Calculations on the etch step (*O)3Si(OH) + H2O(g) → (*O)2Si(OH)2 + *OH (H2O breaking the Si-O back bond, with a neighbouring group of the surface as the proton's relay) on NH2-terminated α-cristobalite SiO2(101) at 4.9 NH2 nm⁻² (1.63 nm² cell) with RPBE//r2SCAN+rVV10 (remark: r2SCAN+rVV10 missed its lab check on barriers; a higher saddle may lie on the way; the surface is metastable, as it has a lower form) yield an Ea (from the adsorbed state) of 2.03 eV, a TS energy relative to isolated reactants of 1.77 eV and a reverse barrier of 1.29 eV.